Calculated properties

Within RPBE//rev-vdW-DF2, SiH₂Cl₂(ads) → SiH₂Cl(ads) + Cl(ads) on TaSi₂(101̄2) (Si termination, F precoverage 15.7 nm⁻²) (surface cell area 1.53 nm²) (remark: the surface itself rearranges; the layer rearranges into a lower form than its reference; it may split as it lands; the layer has a lower arrangement that the search missed; counts from the reactant's rearranged layer; the top may be too high, as its layer is in a higher form than the reactant's; the search may have missed a lower arrangement of the layer; may include a further rebuilding of the surface; the reactant is unbound in this method, so this means little) is found to have an activation barrier from the adsorbed reactant of 3.76 eV.
Si–O bond scission in SiF₃-OSi(OH)₃, a molecular model of SiO₂, via acidic hydrolysis with H₃O⁺ in water (2 added explicit waters, c(etchant) = 1 mol/L, associative path instead of the lowest path located) was studied in LC-ωPBE-D3(BJ)/SMD//B3LYP-D4 (remark: this method missed its lab check; probably too high, as the hydronium must stay beside the bond), where its Gibbs energy barrier at 25 °C (largest rise from the reactants or any minimum reached first) equals 80.8 kJ/mol.
An H atom (of a hydroxyl; nearest O at 1.043 and 1.44 Å; its O has Ga at 1.88 Å (which has 4 O), Ga at 1.89 Å (5 O)) at interstitial H (charge +1; as a hydroxyl; nearest metals Ga at 2.3 Å, Ga at 2.6 Å, Ga at 2.8 Å, Ga at 2.8 Å and Ga at 2.8 Å) in amorphous In-Ga-O with In:Ga = 1:5 was studied in DFT (r2SCAN) (remark: such values missed their lab check, which had only other elements; a learned potential made the glass), where its quadrupole coupling C_Q of ²H equals 0.118 MHz and its field-gradient asymmetry η equals 0.09.
Within CCSD(T)//ωB97X-D3(BJ), the gas-phase dissociative electron attachment e⁻ + ZnEt2(NH3) → ZnEt(NH3) + C2H5⁻ (remark: not checked against measurements) is found to have a thermochemical threshold energy at 0 K of 3.22 eV.
Within r2SCAN on HSE06 geometries, the B_Al–Li_Al complex in 2H-aluminium nitride (charge 0, spin 1, about C1 symmetry, nucleus: B with 4 N at 1.61 to 1.66 Å, part of the defect, 1.61 Å from the atom with the most spin) is found to have a quadrupole coupling eQVzz/h of ¹¹B of 0.29 MHz and a net spin on the atom (in its Voronoi cell) of -0.016 electrons.
Within rev-vdW-DF2, an ordered monolayer of the sulfonic acid C4H10O3S (R-SO3H → RSO3* + ½ H2, R = butyl) on (111) face of bare platinum (4.28 molecules/nm², 2 per cell) (remark: this kind of calculation missed its lab check; includes a rearrangement of the surface) is found to have a monolayer thickness (from the uncoated surface's top atom to the molecules', not counting H) of 6.8 Å.
Mo(C₆H₆)₂(a) → Mo(C₆H₆)(a) + C₆H₆(a) on Mo(110) precovered with 4.6 × 10¹⁴ NH/cm² (surface cell area 1.75 nm²) was studied in harmonic transition-state theory on optB88-vdW//rev-vdW-DF2 (remark: the same calculation in rev-vdW-DF2 missed its lab check on clean surfaces' barriers; any barrier to entering the layer is left out; the saddle is mainly another motion than the bond's breaking; may be too fast, as any rise to the separated fragments isn't counted), where its log10 of the reaction probability per collision from the gas (300 °C, if the layer doesn't block it) equals -1.0.
An F atom (bonded to In of the surface) of reacted SF6 (split into F3S (with no bond to the surface), F (on In), F (on As) and F (on Ga)) on bare (110) face of In₀.₅Ga₀.₅As (surface coverage 0.69 nm⁻²) was studied in r2SCAN ΔSCF on r2SCAN+rVV10 geometries (remark: not checked against measurements; the alloy is an ordered stand-in; other products may be lower), where its core-level F 1s binding-energy shift (relative to F bonded to S in gaseous SF6) equals -5.68 eV, its initial-state part of the F 1s shift (relative to F bonded to S in gaseous SF6) equals -2.44 eV and its final-state (screening) part of the F 1s shift (relative to F bonded to S in gaseous SF6) equals -3.24 eV.
Within RPBE//r2SCAN+rVV10, the reaction N(surface) + 3 HF(g) → 3 F(surface) + NH3(g) on ZrN(100), bare before modification, with each of 4.8 N per nm² replaced by 3 F (0.84 nm² surface cell) (remark: not checked against measurements; a rebuilt layer, which a real surface needn't reach; its electronic state is in doubt) is found to have a mean reaction energy (from zero up to this coverage) of -3.44 eV and a mean reaction energy (from 2.4 per nm² up to this coverage) of -3.14 eV.
The Nb_Hf–Sc_Hf complex in baddeleyite-type hafnium(IV) oxide (ground-state configuration in each charge state) was studied in hybrid DFT (HSE06) (remark: the supercell may bias an open shell's anisotropy; not checked against measurements), where its change in formation energy at a hydrostatic volume change of -1.5% (charge +1, Fermi level at the valence band top) equals -59 meV, its change in formation energy at a hydrostatic volume change of +1.5% (charge +1, Fermi level at the valence band top) equals 48 meV, its change in formation energy at -2% biaxial strain in the (001) plane (charge +1, Fermi level at the valence band top) equals -213 meV, its change in formation energy at +2% biaxial strain in the (001) plane (charge +1, Fermi level at the valence band top) equals 100 meV, its change in formation energy at -1% strain under uniaxial stress along [100] (charge +1, Fermi level at the valence band top) equals -26 meV and its change in formation energy at +1% strain under uniaxial stress along [100] (charge +1, Fermi level at the valence band top) equals 22 meV.
Within RPBE on r2SCAN geometries, a PKA on the C sublattice of SiC (carborundum) (P6₃mc) (polytype 4H, site: one of the inequivalent positions, coordination: 4 Si, cell: 192 atoms at 0 K, recoil direction: [0.01 0.04 -0.05 1], angle to bonded-neighbor direction: 69°, impact parameter: 0.1 Å to Si lying 3.1 Å ahead, recoil energy: 67.5 eV, one run) (remark: not checked against measurements) is found to have an energy stored in the relaxed damage of 5.46 eV.
Interstitial Pt in HfZrO4 (P21) (an ordered alloy) was studied in r2SCAN with HSE06 band edges (remark: a lower state may be missing; spin-orbit coupling matters here, and is left out; less sure for a partly filled d or f shell; a charge may not be stable; the host's gap may be too narrow; the guest may have taken a host atom's site), where its transition level above valence band (-2/-3) equals 4.99 eV, its transition level below conduction band (-2/-3) equals 0.71 eV, its transition level above valence band (-3/-4) equals 5.01 eV and its transition level below conduction band (-3/-4) equals 0.69 eV.
Within DFT (LDA), polar orthorhombic (Pca21) HfO2 with La on 9.38% of the cation sites and V on 9.38% of the cation sites (stress-free, one quasi-random Hf26La3V3O64 cell, single domain, axis 1 the long one and 3 along the polarization as counted from fluorite) (remark: not checked against measurements) is found to have a piezoelectric constant d33 of -5.4 pm/V, a piezoelectric constant d31 of -65.3 pm/V, a piezoelectric constant d32 of -2.9 pm/V, a piezoelectric constant d15 of -3.1 pm/V, a piezoelectric constant d24 of 4.6 pm/V and a piezoelectric constant d33,f of a clamped film (along c) of -9.02 pm/V.
Si at the coherent Cu(111)/bilayer h-BN interface (area per solute 0.66 nm², supercell with 1:1 surface cells, rotation angle 0°, in-plane strains in BN of 0.7% and 0.7%) was studied in rev-vdW-DF2 (remark: the same calculation in r2SCAN missed its lab check; an idealized interface, with no sites tried inside the BN), where its Rice-Wang change in the work of separation per solute atom (negative if embrittling) (solute on the Cu fracture surface) equals -0.01 eV.
Within r2SCAN+rVV10, γ-InSe (R3m) doped with Sn on 2% of the In sites (3.4×10²⁰ cm⁻³) (bulk layered crystal, periodic array of neutral dopants, site beside 3 Se and 1 In (in its layer's upper half, along z), at the undoped r2SCAN+rVV10 lattice, site symmetry m) (remark: not checked against measurements; another form is close in energy, and other methods may prefer it) is found to have a mean linear lattice strain if the cell were freed of 0.060 %, a lattice strain along c if the cell were freed of 0.120 %, a lattice strain perpendicular to c if the cell were freed of 0.030 %, a linear lattice strain per dopant density of 1.77 Å³ and a computed change in the band gap from the dopants' lattice strain alone of 0.002 eV.
SiC (polytype 3C, space group F-43m, dopant V, Si-site dopant occupancy 3.12%, concentration 1.5×10²¹ cm⁻³) (periodic dopant array, charge state q = 0, cell fixed to the undoped r2SCAN lattice, local symmetry -42m, no SOC) was studied in TASK on r2SCAN geometries (remark: not checked against measurements; another form is close in energy, and other methods may prefer it), where its computed mean energy of the lowest majority-spin V d level in the gap (above the valence band edge) equals 1.42 eV, its computed bottom of the lowest majority-spin V d level in the gap (above the valence band edge) equals 1.33 eV, its computed top of the lowest majority-spin V d level in the gap (above the valence band edge) equals 1.49 eV, its filling of the lowest majority-spin V d level in the gap equals 100 % and its share on V of the lowest majority-spin V d level in the gap equals 82 %.